According to r2SCAN, the recoil ejection of OH from the surface of rearranged form of amorphous HfO2 with F, then modified (added HF: 0.8 per nm²) (kick along the outward normal to the group OH as a whole, which has 2 O-Hf bonds to the surface and whose O lies 2.52 Å below the highest atom, 1.19 nm² cell at 0 K) (remark: a learned potential made the glass) has a mean length of its O-Hf bonds to the surface (before the kick) of 2.16 Å, a O-H bond length within the group (before the kick) of 0.97 Å, a total Bader charge of the group (before the kick) of -0.65 e, a Bader charge of the kicked O (before the kick) of -1.31 e and a mean Bader charge of the Hf bonded to it (before the kick) of 2.70 e.